Relaxed structures from a DFT study of Ti on Re's site at the I2 stacking fault on (0001) in Re (P63/mmc)

They can include metastable forms and reference structures, such as a clean host or a free molecule. Learned potentials proposed many of the starting structures, and made any amorphous part.

A guest at one site (Re143Ti), relaxed in r2SCAN:
144
Lattice="8.2762 -4.7783 0 0 9.5565 0 -1.3794 -0.7964 26.7764" pbc="T T T"
Re 6.895 -3.983 2.215
Re 2.756 -1.594 2.216
Re 5.515 -1.595 2.235
Re 1.377 0.795 2.246
Re 4.135 0.795 2.215
Re 6.894 0.795 2.216
Re -0.002 3.184 2.216
Re 2.756 3.183 2.215
Re 5.515 3.184 2.237
Re 1.376 5.574 2.235
Re 4.135 5.573 2.216
Re -0.002 7.963 2.215
Re 6.9 -2.389 4.447
Re 5.518 0.004 4.448
Re 4.138 2.389 4.447
Re 6.903 2.39 4.449
Re 2.763 4.776 4.448
Re 5.521 4.783 4.449
Re 1.381 7.17 4.447
Re 4.135 -2.388 4.45
Re -0.002 -0.001 4.451
Re 2.764 -0.001 4.451
Re 1.381 2.394 4.451
Re -0.001 4.776 4.45
Re 6.895 -3.983 6.704
Re 2.758 -1.594 6.704
Re 5.517 -1.596 6.663
Re 1.378 0.796 6.663
Re 4.137 0.794 6.704
Re 6.894 0.795 6.676
Re -0.002 3.186 6.704
Re 2.756 3.186 6.704
Re 5.514 3.183 6.663
Re 1.376 5.576 6.663
Re 4.136 5.573 6.676
Re -0.002 7.963 6.704
Re 4.163 -2.39 8.9
Re 6.917 -2.399 8.918
Re 0 0 8.877
Re 2.762 0 8.876
Re 5.534 -0.016 8.899
Re 1.381 2.392 8.876
Re 4.122 2.38 8.916
Re 6.876 2.387 8.9
Re 0.011 4.8 8.9
Re 2.753 4.801 8.899
Re 5.505 4.762 8.9
Re 1.381 7.189 8.918
Re 6.842 -3.973 11.143
Re 2.776 -1.644 11.143
Re 4.191 0.806 11.142
Re -0.035 3.226 11.143
Re 2.793 3.226 11.142
Re -0.02 7.912 11.143
Re 5.513 -1.591 11.167
Ti 1.379 0.796 11.233
Re 6.897 0.795 11.15
Re 5.52 3.187 11.167
Re 1.379 5.57 11.167
Re 4.136 5.575 11.15
Re 4.091 -0.769 13.349
Re 1.38 3.927 13.349
Re 6.945 4.01 13.348
Re 5.489 -3.166 13.387
Re 6.866 -0.783 13.387
Re 5.546 1.612 13.387
Re 4.169 3.997 13.387
Re 0.002 6.337 13.387
Re 2.755 6.338 13.387
Re 1.38 -0.85 13.453
Re -0.046 1.62 13.453
Re 2.805 1.619 13.454
Re 4.136 -2.386 15.617
Re 6.895 -2.391 15.621
Re 0 0 15.636
Re 2.752 0.001 15.639
Re 5.51 -0.004 15.621
Re 1.377 2.383 15.639
Re 4.135 2.387 15.618
Re 6.894 2.393 15.622
Re 0.002 4.775 15.617
Re 2.752 4.774 15.621
Re 5.519 4.774 15.622
Re 1.377 7.167 15.621
Re 5.517 -3.186 17.85
Re 1.381 -0.797 17.859
Re 4.145 -0.799 17.865
Re 6.901 -0.792 17.851
Re 0.001 1.594 17.859
Re 2.763 1.595 17.86
Re 5.52 1.592 17.851
Re 1.381 3.989 17.865
Re 4.139 3.985 17.851
Re 6.894 3.98 17.865
Re 0 6.371 17.85
Re 2.764 6.372 17.851
Re 4.135 -2.39 20.081
Re 6.892 -2.388 20.077
Re -0.001 0 20.084
Re 2.757 0 20.073
Re 5.516 0 20.074
Re 1.378 2.388 20.073
Re 4.141 2.391 20.087
Re 6.897 2.388 20.074
Re -0.003 4.776 20.081
Re 2.758 4.777 20.074
Re 5.516 4.779 20.074
Re 1.378 7.163 20.077
Re 5.521 -3.184 22.313
Re 1.384 -0.796 22.315
Re 4.141 -0.793 22.311
Re 6.899 -0.796 22.314
Re 0.003 1.596 22.315
Re 2.761 1.594 22.314
Re 5.522 1.594 22.315
Re 1.384 3.983 22.311
Re 4.141 3.985 22.315
Re 6.898 3.983 22.312
Re 0.003 6.373 22.313
Re 2.76 6.372 22.314
Re 4.135 -2.39 24.529
Re 6.895 -2.391 24.542
Re -0.002 -0.001 24.528
Re 2.756 -0.001 24.544
Re 5.515 -0.002 24.542
Re 1.377 2.387 24.544
Re 4.136 2.388 24.528
Re 6.895 2.388 24.545
Re -0.002 4.776 24.529
Re 2.756 4.777 24.542
Re 5.515 4.778 24.545
Re 1.377 7.166 24.542
Re 2.763 -3.182 26.77
Re 5.518 -3.183 26.771
Re -1.374 -0.793 26.766
Re 1.38 -0.793 26.766
Re 4.141 -0.796 26.771
Re 0.003 1.592 26.766
Re 2.764 1.596 26.77
Re 5.519 1.595 26.77
Re -1.374 3.984 26.77
Re 1.381 3.985 26.771
Re 4.141 3.982 26.77
Re 0.003 6.37 26.771

A guest at one site (Re143Ti), relaxed in r2SCAN:
144
Lattice="8.2762 -4.7783 0 0 9.5565 0 -1.3794 -0.7964 26.7764" pbc="T T T"
Re 4.141 -2.389 0.009
Re 0.003 0.002 0.022
Re 4.139 2.39 0.01
Re 0.002 4.781 0.009
Re 6.888 -3.981 2.217
Re 2.753 -1.593 2.214
Re 5.518 -1.594 2.219
Re 1.383 0.798 2.217
Re 4.135 0.791 2.219
Re 6.891 0.796 2.219
Re -0.003 3.181 2.214
Re 2.753 3.185 2.219
Re 5.517 3.185 2.214
Re 1.379 5.575 2.219
Re 4.135 5.569 2.219
Re -0.004 7.955 2.217
Re 4.135 -2.386 4.435
Re 0.001 0 4.39
Re 4.143 2.392 4.435
Re 0.002 4.774 4.435
Re 6.899 -2.39 4.472
Re 2.758 0.001 4.472
Re 5.519 0.001 4.454
Re 1.38 2.388 4.472
Re 6.899 2.392 4.472
Re 2.76 4.779 4.454
Re 5.521 4.779 4.472
Re 1.38 7.17 4.472
Re 6.899 -3.985 6.643
Re 1.374 0.793 6.643
Re -0.002 7.967 6.643
Re 2.75 -1.589 6.699
Re 5.502 -1.595 6.677
Re 4.143 0.806 6.676
Re 6.901 0.784 6.676
Re -0.001 3.177 6.699
Re 2.769 3.185 6.676
Re 5.521 3.188 6.697
Re 1.37 5.563 6.677
Re 4.13 5.584 6.676
Re 4.14 -2.387 8.916
Re 6.88 -2.368 8.898
Re 2.79 0.009 8.899
Re 5.521 0.002 8.907
Re 1.403 2.412 8.899
Re 4.142 2.391 8.917
Re 6.894 2.366 8.897
Re 0.003 4.779 8.916
Re 2.762 4.781 8.907
Re 5.496 4.788 8.897
Re 1.389 7.142 8.898
Ti 0.007 0.004 9.014
Re 2.718 -1.569 11.13
Re 0 3.138 11.13
Re 5.557 3.208 11.131
Re 6.857 -3.959 11.234
Re 5.495 -1.587 11.157
Re 1.42 0.82 11.235
Re 4.156 0.812 11.156
Re 6.901 0.773 11.156
Re 2.782 3.193 11.156
Re 1.373 5.552 11.157
Re 4.12 5.59 11.156
Re 0 7.918 11.234
Re 5.512 -3.182 13.383
Re 1.384 -0.799 13.413
Re 4.134 -0.797 13.371
Re 6.903 -0.8 13.365
Re 0 1.598 13.413
Re 2.766 1.597 13.377
Re 5.519 1.599 13.372
Re 1.376 3.979 13.371
Re 4.144 3.981 13.372
Re 6.893 3.98 13.404
Re 0 6.364 13.383
Re 2.758 6.378 13.365
Re 4.135 -2.391 15.636
Re 6.893 -2.386 15.635
Re -0.003 -0.002 15.642
Re 2.76 0 15.634
Re 5.516 -0.001 15.631
Re 1.38 2.39 15.634
Re 4.135 2.387 15.636
Re 6.894 2.386 15.633
Re -0.003 4.776 15.636
Re 2.757 4.778 15.631
Re 5.514 4.777 15.633
Re 1.38 7.162 15.635
Re 5.521 -3.185 17.842
Re 1.383 -0.795 17.845
Re 4.143 -0.796 17.842
Re 0.002 1.595 17.845
Re 5.517 1.593 17.841
Re 1.382 3.986 17.842
Re 4.138 3.981 17.841
Re 0.002 6.374 17.842
Re 6.9 -0.793 17.855
Re 2.759 1.593 17.857
Re 6.898 3.983 17.862
Re 2.763 6.372 17.855
Re 4.138 -2.389 20.082
Re 6.895 -2.392 20.082
Re 0 0 20.081
Re 2.757 -0.004 20.083
Re 5.513 0 20.083
Re 1.375 2.389 20.083
Re 4.139 2.39 20.081
Re 6.895 2.385 20.083
Re 0 4.778 20.082
Re 2.757 4.775 20.083
Re 5.513 4.778 20.083
Re 1.376 7.167 20.082
Re 5.521 -3.185 22.316
Re 1.382 -0.795 22.318
Re 4.141 -0.796 22.313
Re 6.9 -0.795 22.294
Re 0.003 1.594 22.318
Re 2.76 1.594 22.293
Re 5.519 1.594 22.316
Re 1.381 3.984 22.313
Re 4.14 3.983 22.316
Re 6.899 3.983 22.29
Re 0.002 6.374 22.316
Re 2.761 6.373 22.294
Re 4.132 -2.393 24.539
Re 6.894 -2.387 24.54
Re -0.006 -0.003 24.535
Re 2.756 0.001 24.537
Re 5.516 -0.004 24.538
Re 1.379 2.386 24.537
Re 4.131 2.385 24.541
Re 6.893 2.39 24.534
Re -0.006 4.775 24.539
Re 2.755 4.779 24.538
Re 5.516 4.775 24.534
Re 1.38 7.164 24.54
Re 5.521 -3.184 26.757
Re 1.382 -0.796 26.757
Re 4.141 -0.795 26.762
Re 0.002 1.595 26.757
Re 5.519 1.595 26.756
Re 1.382 3.983 26.762
Re 4.14 3.982 26.756
Re 0.003 6.373 26.757

A guest at one site (Re143Ti), relaxed in r2SCAN:
144
Lattice="8.2762 -4.7783 0 0 9.5565 0 -1.3794 -0.7964 26.7764" pbc="T T T"
Re 6.891 -3.984 2.233
Re 2.757 -1.596 2.233
Re 5.519 -1.597 2.219
Re 1.376 0.794 2.189
Re 4.137 0.794 2.233
Re 6.894 0.794 2.221
Re -0.003 3.186 2.233
Re 2.756 3.186 2.233
Re 5.511 3.182 2.218
Re 1.376 5.578 2.219
Re 4.135 5.573 2.221
Re -0.005 7.96 2.233
Re 4.156 -2.391 4.448
Re -0.011 -0.007 4.387
Re 2.772 -0.004 4.389
Re 5.531 -0.012 4.449
Re 1.382 2.402 4.389
Re 6.88 2.386 4.448
Re 0.007 4.795 4.448
Re 2.755 4.796 4.449
Re 5.506 4.765 4.448
Re 6.918 -2.401 4.478
Re 4.121 2.379 4.474
Re 1.379 7.192 4.478
Ti 1.367 0.789 6.645
Re 6.862 -3.992 6.691
Re 2.779 -1.614 6.693
Re 5.521 -1.597 6.695
Re 4.16 0.785 6.692
Re 6.894 0.794 6.689
Re -0.008 3.214 6.693
Re 2.76 3.21 6.692
Re 5.507 3.18 6.695
Re 1.377 5.58 6.695
Re 4.135 5.573 6.689
Re -0.026 7.939 6.691
Re 4.15 -2.387 8.915
Re 6.915 -2.398 8.899
Re 5.525 -0.007 8.915
Re 4.126 2.382 8.902
Re 6.889 2.39 8.916
Re 0.007 4.787 8.915
Re 2.756 4.788 8.915
Re 5.515 4.771 8.916
Re 1.381 7.187 8.899
Re 0.005 0.003 8.961
Re 2.759 0.004 8.962
Re 1.383 2.387 8.962
Re 6.897 -3.984 11.154
Re 2.759 -1.591 11.153
Re 5.524 -1.597 11.164
Re 1.379 0.796 11.209
Re 4.137 0.795 11.154
Re 6.897 0.796 11.164
Re 0.002 3.185 11.153
Re 2.757 3.186 11.154
Re 5.511 3.182 11.163
Re 1.379 5.583 11.164
Re 4.138 5.575 11.164
Re -0.001 7.965 11.154
Re 5.517 -3.185 13.386
Re 1.38 -0.801 13.388
Re 4.14 -0.797 13.382
Re 6.897 -0.794 13.384
Re -0.003 1.596 13.388
Re 2.764 1.596 13.389
Re 5.52 1.593 13.385
Re 1.38 3.984 13.382
Re 4.139 3.984 13.385
Re 6.896 3.982 13.381
Re 0 6.37 13.386
Re 2.761 6.37 13.384
Re 4.135 -2.39 15.631
Re 6.892 -2.388 15.633
Re -0.002 -0.001 15.632
Re 2.757 -0.001 15.629
Re 5.515 -0.001 15.629
Re 1.378 2.388 15.629
Re 4.139 2.39 15.636
Re 6.896 2.388 15.629
Re -0.002 4.776 15.631
Re 2.756 4.777 15.629
Re 5.516 4.778 15.629
Re 1.378 7.163 15.633
Re 5.52 -3.184 17.845
Re 1.382 -0.795 17.847
Re 4.141 -0.794 17.847
Re 6.9 -0.795 17.847
Re 0.002 1.595 17.847
Re 2.761 1.594 17.847
Re 5.521 1.594 17.846
Re 1.382 3.983 17.847
Re 4.141 3.984 17.846
Re 6.899 3.983 17.849
Re 0.002 6.373 17.845
Re 2.761 6.373 17.847
Re 4.138 -2.39 20.078
Re 6.896 -2.391 20.084
Re -0.001 -0.001 20.077
Re 2.758 -0.001 20.084
Re 5.517 -0.002 20.082
Re 1.378 2.389 20.084
Re 4.137 2.389 20.077
Re 6.895 2.388 20.085
Re -0.001 4.779 20.078
Re 2.757 4.778 20.082
Re 5.516 4.778 20.085
Re 1.378 7.168 20.084
Re 5.519 -3.183 22.309
Re 1.382 -0.794 22.3
Re 4.142 -0.795 22.305
Re 6.901 -0.795 22.305
Re 0.004 1.594 22.3
Re 2.763 1.595 22.306
Re 5.52 1.594 22.305
Re 1.382 3.985 22.305
Re 4.141 3.983 22.305
Re 6.901 3.984 22.299
Re 0.003 6.371 22.309
Re 2.762 6.374 22.305
Re 4.134 -2.39 24.546
Re 6.893 -2.391 24.537
Re 2.756 0 24.536
Re 5.515 -0.002 24.536
Re 1.378 2.387 24.536
Re 4.137 2.389 24.546
Re 6.895 2.387 24.536
Re -0.003 4.775 24.546
Re 2.756 4.777 24.536
Re 5.515 4.778 24.536
Re 1.376 7.165 24.537
Re -0.003 -0.002 24.555
Re 2.762 -3.185 26.764
Re 5.521 -3.184 26.755
Re 1.386 -0.796 26.763
Re 4.142 -0.795 26.762
Re 0.003 1.598 26.763
Re 2.761 1.594 26.757
Re 5.52 1.594 26.762
Re -1.377 3.984 26.764
Re 1.383 3.985 26.762
Re 4.14 3.983 26.762
Re 6.897 3.982 26.764
Re 0.003 6.373 26.755

A guest at one site (Re143Ti), relaxed in r2SCAN:
144
Lattice="8.2762 -4.7783 0 0 9.5565 0 -1.3794 -0.7964 26.7764" pbc="T T T"
Re 6.92 -2.4 0.015
Re 4.125 2.382 0.007
Re 1.382 7.193 0.015
Re 6.862 -3.995 2.229
Re 2.778 -1.611 2.23
Re 5.521 -1.597 2.224
Ti 1.362 0.786 2.204
Re 4.158 0.783 2.23
Re 6.894 0.794 2.229
Re -0.006 3.212 2.23
Re 2.757 3.209 2.23
Re 5.505 3.178 2.225
Re 1.377 5.579 2.224
Re 4.135 5.574 2.229
Re -0.029 7.94 2.229
Re 6.913 -2.399 4.44
Re 4.126 2.382 4.446
Re 1.379 7.186 4.44
Re 4.153 -2.389 4.465
Re -0.003 -0.002 4.515
Re 2.762 0.002 4.512
Re 5.527 -0.012 4.462
Re 1.383 2.391 4.512
Re 6.882 2.388 4.464
Re 0.007 4.791 4.465
Re 2.753 4.793 4.462
Re 5.509 4.767 4.464
Re 6.894 -3.985 6.681
Re 2.757 -1.594 6.68
Re 5.52 -1.597 6.702
Re 1.377 0.795 6.74
Re 4.136 0.793 6.68
Re 6.895 0.795 6.695
Re -0.002 3.185 6.68
Re 2.754 3.185 6.68
Re 5.51 3.181 6.702
Re 1.377 5.579 6.702
Re 4.136 5.574 6.695
Re -0.004 7.962 6.681
Re 4.14 -2.389 8.914
Re 6.902 -2.389 8.92
Re -0.003 -0.002 8.917
Re 2.765 -0.001 8.919
Re 5.52 0.002 8.915
Re 1.381 2.395 8.919
Re 4.139 2.389 8.92
Re 6.9 2.39 8.916
Re 0.002 4.78 8.914
Re 2.761 4.779 8.915
Re 5.519 4.78 8.916
Re 1.382 7.171 8.92
Re 1.379 0.796 11.144
Re 6.895 -3.982 11.165
Re 2.759 -1.594 11.166
Re 5.516 -1.592 11.151
Re 4.138 0.797 11.165
Re 6.897 0.796 11.162
Re -0.001 3.186 11.166
Re 2.76 3.185 11.165
Re 5.518 3.186 11.152
Re 1.38 5.573 11.151
Re 4.138 5.575 11.162
Re -0.001 7.963 11.165
Re 5.517 -3.184 13.377
Re 1.38 -0.795 13.38
Re 4.14 -0.796 13.379
Re 6.897 -0.797 13.38
Re 0.002 1.593 13.38
Re 2.76 1.593 13.381
Re 5.519 1.594 13.379
Re 1.381 3.983 13.379
Re 4.14 3.983 13.379
Re 6.896 3.981 13.381
Re 0.002 6.37 13.377
Re 2.758 6.371 13.38
Re 4.137 -2.39 15.627
Re 6.896 -2.391 15.628
Re -0.002 -0.001 15.626
Re 2.757 -0.002 15.63
Re 5.516 -0.001 15.627
Re 1.377 2.389 15.63
Re 4.136 2.388 15.626
Re 6.896 2.388 15.629
Re -0.002 4.778 15.627
Re 2.758 4.777 15.627
Re 5.516 4.778 15.629
Re 1.377 7.167 15.628
Re 5.52 -3.183 17.846
Re 1.382 -0.794 17.838
Re 4.142 -0.795 17.843
Re 6.9 -0.795 17.84
Re 0.004 1.594 17.838
Re 2.763 1.595 17.843
Re 5.52 1.594 17.842
Re 1.382 3.984 17.843
Re 4.14 3.984 17.842
Re 6.9 3.983 17.836
Re 0.003 6.372 17.846
Re 2.761 6.373 17.84
Re 4.135 -2.389 20.082
Re 6.895 -2.39 20.077
Re -0.001 -0.001 20.092
Re 2.758 0.001 20.076
Re 5.517 -0.001 20.077
Re 1.38 2.388 20.076
Re 4.138 2.389 20.082
Re 6.896 2.389 20.076
Re -0.002 4.776 20.082
Re 2.758 4.778 20.077
Re 5.517 4.778 20.076
Re 1.378 7.166 20.077
Re 5.521 -3.183 22.292
Re 1.386 -0.795 22.301
Re 4.142 -0.795 22.3
Re 6.9 -0.794 22.304
Re 0.004 1.598 22.301
Re 2.762 1.595 22.296
Re 5.521 1.594 22.3
Re 1.383 3.984 22.3
Re 4.141 3.984 22.3
Re 6.897 3.982 22.303
Re 0.004 6.373 22.292
Re 2.762 6.373 22.304
Re 4.14 -2.392 24.536
Re 6.894 -2.39 24.546
Re -0.002 -0.001 24.506
Re 2.758 -0.002 24.548
Re 5.516 -0.002 24.534
Re 1.377 2.39 24.548
Re 4.132 2.386 24.536
Re 6.893 2.386 24.547
Re -0.002 4.781 24.536
Re 2.757 4.778 24.534
Re 5.513 4.777 24.547
Re 1.377 7.165 24.546
Re 1.393 -0.797 26.708
Re 0.006 1.605 26.708
Re 6.887 3.976 26.703
Re 2.776 -3.186 26.761
Re 4.153 -0.808 26.764
Re 5.504 1.59 26.762
Re -1.371 3.997 26.761
Re 1.377 4 26.764
Re 4.129 3.972 26.762

A guest at one site (Re143Ti), relaxed in r2SCAN:
144
Lattice="8.2762 -4.7783 0 0 9.5565 0 -1.3794 -0.7964 26.7764" pbc="T T T"
Re 4.136 -2.386 -0.002
Ti 0.018 0.01 0.016
Re 4.151 2.396 -0.002
Re 0.002 4.775 -0.002
Re 2.736 -1.583 2.205
Re 5.5 -1.592 2.236
Re 4.147 0.806 2.234
Re 6.899 0.779 2.232
Re -0.003 3.161 2.205
Re 2.771 3.189 2.234
Re 5.53 3.193 2.215
Re 1.372 5.56 2.236
Re 4.124 5.585 2.232
Re 6.883 -3.981 2.289
Re 1.39 0.802 2.295
Re -0.006 7.951 2.289
Re 4.135 -2.387 4.458
Re 6.898 -2.387 4.451
Re 0 0 4.487
Re 2.762 0.001 4.451
Re 5.519 0 4.463
Re 1.382 2.392 4.451
Re 4.143 2.392 4.459
Re 6.898 2.388 4.45
Re 0.001 4.774 4.458
Re 2.759 4.779 4.463
Re 5.517 4.78 4.45
Re 1.382 7.168 4.451
Re 6.892 -3.982 6.697
Re 2.756 -1.595 6.707
Re 5.514 -1.594 6.694
Re 1.379 0.796 6.693
Re 4.136 0.795 6.698
Re 6.894 0.795 6.698
Re -0.003 3.185 6.707
Re 2.756 3.184 6.698
Re 5.514 3.183 6.703
Re 1.377 5.573 6.694
Re 4.135 5.574 6.698
Re -0.003 7.96 6.697
Re 4.141 -2.388 8.909
Re 6.899 -2.387 8.911
Re 0.002 0.001 8.9
Re 2.76 0.001 8.911
Re 5.519 0 8.911
Re 1.381 2.39 8.911
Re 4.139 2.389 8.909
Re 6.897 2.391 8.911
Re 0.002 4.781 8.909
Re 2.76 4.78 8.911
Re 5.519 4.778 8.911
Re 1.382 7.168 8.911
Re 6.897 -3.982 11.163
Re 2.759 -1.593 11.157
Re 5.517 -1.595 11.162
Re 1.379 0.796 11.166
Re 4.138 0.794 11.16
Re 6.896 0.797 11.161
Re 0 3.185 11.157
Re 2.757 3.186 11.16
Re 5.514 3.184 11.158
Re 1.377 5.575 11.162
Re 4.138 5.573 11.161
Re 0 7.964 11.163
Re 5.519 -3.188 13.382
Re 1.379 -0.796 13.382
Re 4.138 -0.797 13.38
Re 6.897 -0.797 13.373
Re 0.001 1.592 13.382
Re 2.759 1.593 13.374
Re 5.518 1.593 13.381
Re 1.379 3.983 13.38
Re 4.138 3.982 13.381
Re 6.896 3.981 13.37
Re -0.001 6.373 13.382
Re 2.759 6.372 13.373
Re 4.135 -2.392 15.624
Re 6.894 -2.389 15.626
Re -0.004 -0.002 15.619
Re 2.756 -0.001 15.624
Re 5.516 -0.002 15.624
Re 1.377 2.387 15.624
Re 4.133 2.386 15.625
Re 6.894 2.389 15.62
Re -0.004 4.777 15.624
Re 2.756 4.778 15.624
Re 5.516 4.775 15.62
Re 1.378 7.165 15.626
Re 5.521 -3.183 17.837
Re 1.382 -0.796 17.837
Re 4.14 -0.796 17.84
Re 0.002 1.595 17.837
Re 5.518 1.594 17.837
Re 1.381 3.984 17.84
Re 4.14 3.982 17.837
Re 0.004 6.373 17.837
Re 6.899 -0.793 17.852
Re 2.76 1.593 17.852
Re 6.899 3.983 17.865
Re 2.762 6.371 17.852
Re 4.137 -2.389 20.075
Re 6.894 -2.393 20.066
Re 0.004 0.002 20.074
Re 2.757 -0.003 20.072
Re 5.515 -0.001 20.072
Re 1.376 2.389 20.072
Re 4.138 2.389 20.069
Re 6.895 2.383 20.071
Re -0.001 4.778 20.075
Re 2.757 4.776 20.072
Re 5.511 4.779 20.071
Re 1.375 7.167 20.066
Re 5.521 -3.184 22.318
Re 1.383 -0.794 22.318
Re 4.14 -0.795 22.305
Re 6.899 -0.8 22.295
Re 0.004 1.595 22.318
Re 2.766 1.597 22.294
Re 5.521 1.594 22.319
Re 1.382 3.983 22.305
Re 4.141 3.985 22.319
Re 6.899 3.983 22.259
Re 0.003 6.373 22.318
Re 2.757 6.374 22.295
Re 4.121 -2.39 24.53
Re 0.004 0.002 24.481
Re 2.767 0.011 24.533
Re 5.522 -0.016 24.535
Re 1.393 2.391 24.533
Re 6.891 2.385 24.485
Re -0.009 4.764 24.53
Re 2.746 4.79 24.535
Re 5.511 4.775 24.485
Re 6.895 -2.409 24.559
Re 4.148 2.395 24.55
Re 1.361 7.176 24.559
Re 5.498 -3.167 26.766
Re 1.414 -0.783 26.767
Re 4.141 -0.796 26.767
Re 0.029 1.616 26.767
Re 5.52 1.571 26.766
Re 1.381 3.984 26.767
Re 4.12 3.995 26.766
Re 0.007 6.345 26.766
